Hf2TaSe3Te3 [P3m1] by r2SCAN+rVV10 -> formation enthalpy -1.02 eV atom⁻¹
trigonal SnVS3Se [P3m1] by HSE06+D3(BJ) -> net magnetic moment μ 0.20 μ_B/atom